Simulation summary

hexagonal TaMoTe4 (No. 187) was studied in r2SCAN, where its density of states within about 0.2 eV of the Fermi level equals 0.474 states/eV per atom. orthorhombic TiCrO2Cl2 (No. 25) was studied in vdW-DF-cx+U, where its magnetic moment equals 0.7 μB per atom. monoclinic Nb4AsP3 (No. 5) (-2% axial strain in the [010] direction) was studied in MACE-MPA-0 (machine-learned potential), where its energy relative to the unstrained cell equals 4.478 meV/atom and its uniaxial stress, positive in tension equals -4.483 GPa. Within PBE+D3(BJ), In4Se3S (P3m1) is found to have an elastic constant C13 of 13.71 GPa, an elastic constant C33 of 34.77 GPa and an elastic constant C44 of 10.37 GPa.